Calculated properties

[r2SCAN with spin–orbit coupling + Boltzmann transport] CdAu3 (Pm-3m) (remark: the same calculation in r2SCAN missed its lab check): ρph(295 K) = 7.62 μΩ cm, ρph(373 K) = 9.67 μΩ cm, ρph(673 K) = 17.5 μΩ cm